[PBEsol] SrCO3 [R3m], -1% uniaxial strain along [1-100]: strain energy = 0.488 meV per atom, uniaxial stress (tension positive) = -1.227 GPa
[OFR2] 4H-SiC, -1.5% biaxial strain in the (10-10) plane: strain energy = 8.658 meV per atom, ⟨σ∥⟩ (tension positive) = -8.593 GPa
[r2SCAN+SOC] Al3GaC2O2 [Fmm2], +0.8% uniaxial strain along [010]: strain energy = 0.525 meV per atom, uniaxial stress (tension positive) = 1.834 GPa
[PBEsol] CaSiTeO6 [P-6c2], +4.5% uniaxial strain along [0001], other dimensions held: strain energy = 11.05 meV per atom, uniaxial stress (tension positive) = 6.319 GPa
[MACE-MPA-0 (machine-learned potential)] PdFeOTe [P4/nmm], -1.5% uniaxial strain along [110]: strain energy = 2.401 meV per atom, uniaxial stress (tension positive) = -2.936 GPa
[PBEsol] ThNF [R-3m], +0.75% biaxial strain in the (0001) plane: strain energy = 1.513 meV per atom, ⟨σ∥⟩ (tension positive) = 2.082 GPa
[GFN1-xTB (tight binding)] CoSi [Immm], +2.25% shear strain between [010] and [001]: strain energy = 2.497 meV per atom, shearing stress = 2.836 GPa
[SevenNet-l3i5+D3(BJ) (machine-learned potential)] SrNbNO2 [I4cm], -0.5% uniaxial strain along [110]: strain energy = 0.218 meV per atom, uniaxial stress (tension positive) = -1.035 GPa
[SevenNet-l3i5 (machine-learned potential)] Ba2SrPbPt2O6 [Cm], -1.6% biaxial strain in the (010) plane: strain energy = 5.021 meV per atom, ⟨σ∥⟩ (tension positive) = -2.995 GPa
[PBEsol] cubic Mg2Si, -1.2% uniaxial strain along [001]: strain energy = 1.077 meV per atom, uniaxial stress (tension positive) = -1.357 GPa
[PBEsol] Zn2MgO3 [P3m1], +1.5% biaxial strain in the (0001) plane: strain energy = 3.457 meV per atom, ⟨σ∥⟩ (tension positive) = 3.678 GPa
[r2SCAN+D3(BJ)] SO2 [P2_12_12_1], +3% shear strain between [001] and [010]: strain energy = 0.438 meV per atom, shearing stress = 0.274 GPa
[PBEsol] Fe3Si [Fm-3m], -3.6% uniaxial strain along [110], other dimensions held (remark: doubtful): strain energy = 19.28 meV per atom
[BEEF-vdW] In4ZnN4S [R3m], +2% biaxial strain in the (0001) plane: strain energy = 8.912 meV per atom, ⟨σ∥⟩ (tension positive) = 4.136 GPa
[SG4] GaB4As3PSb [P1], -1.6% uniaxial strain along [100]: strain energy = 2.276 meV per atom, uniaxial stress (tension positive) = -2.909 GPa
[HSE06] ZnCuAgGeTe4 [I-4], -1.5% biaxial strain in the (001) plane: strain energy = 2.528 meV per atom, ⟨σ∥⟩ (tension positive) = -0.934 GPa
[PET-OMAD-S (machine-learned potential)] Pb5S2Se3 [I4/mmm], +1.5% biaxial strain in the (001) plane: strain energy = 4.946 meV per atom, ⟨σ∥⟩ (tension positive) = 1.857 GPa
[PET-OMat-S (machine-learned potential)] AlZnNi3Ca [P2/m], -1% uniaxial strain along [100]: strain energy = 0.609 meV per atom, uniaxial stress (tension positive) = -1.302 GPa
[PBEsol] ZnMg3O4 [Cmmm], +1.2% biaxial strain in the (001) plane: strain energy = 2.627 meV per atom, ⟨σ∥⟩ (tension positive) = 4.189 GPa
[r²SCAN] RbK3Na2As2 [P3m1], -3% uniaxial strain along [11-20], other dimensions held: strain energy = 3.567 meV per atom, uniaxial stress (tension positive) = -1.188 GPa
[PET-MAD-S 1.6 (machine-learned potential)] AlGa3As2Sb2 [P3m1], -1% biaxial strain in the (11-20) plane: strain energy = 2.037 meV per atom, ⟨σ∥⟩ (tension positive) = -1.280 GPa
[r2SCAN+rVV10] GaInBP3 [P6_3mc], -3% biaxial strain in the (0001) plane: strain energy = 21.23 meV per atom, ⟨σ∥⟩ (tension positive) = -6.295 GPa
[LDA] SiP [P-3m1], -0.5% biaxial strain in the (0001) plane: strain energy = 0.584 meV per atom, ⟨σ∥⟩ (tension positive) = -0.953 GPa
[r²SCAN] MgAl2O4 spinel [Fd-3m], +1.2% uniaxial strain along [111]: strain energy = 1.549 meV per atom, uniaxial stress (tension positive) = 4.388 GPa